Computed values

formula  symmetry  case  observed  method  result
Rb2PtTe2  No. 12  point defect Bi_{Pt}, substitution level 1/7  -  HSE06 hybrid DFT  computed largest gap near EF 0.862 eV; computed energy gap between occupied and unoccupied states 0.722 eV; M_tot per cell 1 Bohr magnetons; largest on-site spin moment 0.358 Bohr magnetons
Cs4HCl2Br  No. 10  -  -  vdW-DF  computed largest gap near EF 3.400 eV; computed energy gap between occupied and unoccupied states 3.400 eV
beta-Sr2SiO4  -  -  -  HSE06 hybrid DFT  computed largest gap near EF 6.213 eV; computed energy gap between occupied and unoccupied states 6.213 eV
cubic Sc2O3  No. 206  point defect Gd_{Sc} (site 1 of 2), substitution level 1/16  undoped Sc2O3 (Ia-3): band gap 6.0 eV (approximate)  HSE06 hybrid DFT  computed largest gap near EF 5.582 eV; computed energy gap between occupied and unoccupied states 5.582 eV; M_tot per cell 7 Bohr magnetons; largest on-site spin moment 6.915 Bohr magnetons